Calculated properties

Task: estimate the r2SCAN+rVV10 result for picotpaulite (Fe2TlS3) (no spin).
Answer: calculated E_gap 0.00 eV

Q: What does r²SCAN give for HgMoO4 [C2/c]?
A: The calculated E_gap is 2.58 eV.